Calculated properties

At the r2SCAN level, a neutral Si interstitial in triclinic SnSi<sub>5</sub>C<sub>4</sub>Ge<sub>2</sub> (P1) (24-atom simulation cell, with respect to the elemental phases) shows an E<sub>form</sub> of 3.7 eV. At the rev-vdW-DF2 level, the (110) face of cubic Ta<sub>2</sub>MoCo (Fm-3m) (slab thickness = 8.9 Å) (remark: doubtful: it includes the strain energy of another functional's geometry) shows a surface energy of 2.8 J/m2.